Calculated properties

Within r2SCAN, Sc4Cd3Al [P4/mmm] is found to have a ρλ figure of merit along the worst transport axis of 27.5 ×10⁻¹⁶ Ω m².
NdGa₂Al₂ [I4/mmm, No. 139] was studied in r2SCAN, where its ρλ figure of merit along the worst transport axis equals 15.7 ×10⁻¹⁶ Ω m².
Ca₂Pt₂Al₃ [C2/m, No. 12] was studied in r2SCAN, where its ρλ figure of merit along the worst transport axis equals 29.9 ×10⁻¹⁶ Ω m².
Within r2SCAN, Y₂Ni₂Se [R3̄m, No. 166] is found to have a ρλ figure of merit along the worst transport axis of 40.1 ×10⁻¹⁶ Ω m².